{"formula": "Si (Fd-3m) with N on 0.463% of the Si sites (2.3×10²⁰ cm⁻³)", "case": "periodic array of neutral dopants, at the undoped r2SCAN lattice, site symmetry 3m", "xc": "DFT-r2SCAN", "remark": "not checked against measurements; another form is close in energy, and other methods may prefer it", "computed lattice-strain component of ΔEg upon doping [eV]": -0.007}